Computed values

## tetragonal CmAsO4 in I41/a, no. 88
r2SCAN shifted to the HSE06 gap results
n_o(589 nm): 1.97
refractive index along the c axis at 589 nm: 1.95